HoRu₂Si₂ in I4/mmm by PBEsol+SOC → electronic density of states near the Fermi level (within about 0.2 eV) 1.148 states/eV per atom, largest local magnetic moment (spin contribution) 3.504 μ_B, magnitude of the largest atomic orbital magnetic moment 3.612 μ_B; vs lab value: ordered moment = 9.25 μB (for Ho)
BaZnCO₃F₂ in P6₃/m, B_C defect, 25% B by HISS → calculated largest eigenvalue gap in the neighborhood of the Fermi level 5.956 eV, calculated energy gap between occupied and unoccupied states 1.464 eV, total magnetic moment per cell 1 μ_B, largest local magnetic moment (spin contribution) 0.239 μ_B
LaCoRhPt3 in Imma by DFT-r2SCAN (remark: not the ground state) → electronic density of states near the Fermi level (within about 0.4 eV) 0.760 states/eV per atom, spin polarization around the Fermi energy -19.31 %, G_Hill 49.61 GPa, Hill Young's modulus E_H 135.4 GPa, largest local magnetic moment (spin contribution) 2.189 μ_B, enthalpy of mixing ΔH_mix from the Cmmm end members LaRh₂Pt₃ and LaCo₂Pt₃ 20.85 meV/atom
MnRh3Ga2 in P-3m1, (11-20) surface, 4.2 Å film by DFT-r2SCAN (remark: doubtful: it includes the strain energy of another functional's geometry) → surface energy per unit area 1.88 J/m²
Ti₂CuAl in P3m1, Zn_Al defect (next to 6 Al, 3 Cu and 3 Ti), 1 in 8 by DFT-r2SCAN → unit-cell parameter a 2.835 Å, unit cell dimension c 17.69 Å, mean dopant–neighbour distance over the 12 closest atoms 2.771 Å, lattice volume change on a per-atom basis -0.224 %
Ti₃Pd₃Ge₂Si in P-62m, (10-10) face, 11.3 Å film by DFT-r2SCAN → work function Φ 3.71 eV
LuFe₂ in P6₃/mmc by PBEsol+DMFT → max. long-lived d moment (PM state) 0.994 μ_B, largest unscreened (instantaneous) d-shell local moment 2.029 μ_B
AgCu₂AuSn₂ in Cmcm, (010) face, 6.3 Å film by DFT-r2SCAN → mean nearest-neighbor separation 2.675 Å, slab thickness between the outermost nuclei 3.683 Å, shortest nearest-neighbor distance 2.604 Å
NiCuS₄, freestanding sheet by DFT-r2SCAN → unit-cell parameter a 5.287 Å, lattice constant b 10.48 Å, thickness excluding van der Waals radii 2.253 Å
TeAsCl, freestanding sheet by DFT (LDA) (remark: doubtful) → E_vac − E_VBM 5.61 eV
TaCu₂ in P6/mmm by rev-vdW-DF2 → electronic density of states near the Fermi level (within about 0.2 eV) 0.330 states/eV per atom, average Fermi velocity 5.354 10⁵ m/s
V₇Al in R-3m by DFT-r2SCAN → electronic density of states near the Fermi level (within about 0.4 eV) 1.258 states/eV per atom
Ca₃YZr₂N₆ in C2/m by r2SCAN+D3(BJ) → volume 13.7 Å³/atom
Cu3Au-type VPt₃, Fe_Pt defect, 1 in 24 by DFT-PBEsol (remark: doubtful) → electronic density of states near the Fermi level (within about 0.4 eV) 0.976 states/eV per atom, spin polarization around the Fermi energy 66.50 %, total magnetic moment per cell 7.534 μ_B, largest local magnetic moment (spin contribution) 2.515 μ_B
TiW2 in I4/mmm by DFT-PBEsol → electronic density of states near the Fermi level (within about 0.2 eV) 0.945 states/eV per atom, average Fermi velocity 4.456 10⁵ m/s
FrAt in Pm-3m by DFT-PBEsol → heat of formation -1.45 eV/atom